Calculated properties

Task: estimate the ωB97X-D3(BJ) result for gaseous SbI2 (name: antimony diiodide).
Answer: Sb–I interatomic distance (central atom to ligand) 2.652 Å and angle between two Sb–I bonds 99 deg

Task: estimate the ωB97X-D3(BJ) result for gaseous SbI⁻ (doublet, anion of: antimony monoiodide).
Answer: R_Sb–I 2.764 Å